formula	space group	system	method	result
Pb2SSe	Pmm2	-	PBE	lowest optical phonon frequency at Γ (imaginary shown as negative) -36.05 1/cm
Al4PAs2Sb	Pm	-	MACE-MPA-0 (machine-learned potential)	lowest optical phonon frequency at Γ (imaginary shown as negative) 72.65 1/cm
ScBN2	P4/mmm	-	PBE	lowest optical phonon frequency at Γ (imaginary shown as negative) -741.1 1/cm
SrHfS3	P3m1	-	PBE	lowest optical phonon frequency at Γ (imaginary shown as negative) 81.52 1/cm
GeSi4C5	I-4m2	-	PBE	lowest optical phonon frequency at Γ (imaginary shown as negative) 183.4 1/cm; ⟨ε∞⟩ 7.210; orientationally averaged refractive index in the long-wavelength limit 2.685
zeta-Fe2N-type W2C	-	+0.8% strain applied along the [001] axis	PET-OMat-S (machine-learned potential)	lowest optical phonon frequency at Γ (imaginary shown as negative) 101.4 1/cm
Ru	P63/mmc	-	PBE	lowest optical phonon frequency at Γ (imaginary shown as negative) 105.1 1/cm
GeSi3	P3m1	+2.4% biaxial strain in the (0001) plane, other dimensions held	GFN1-xTB (tight binding)	lowest optical phonon frequency at Γ (imaginary shown as negative) 80.34 1/cm